RhTeCl [C2/m], +1.2% shear strain between [001] and [010]
functional: r2SCAN+rVV10
remark: doubtful
electron effective mass: 0.47 m_e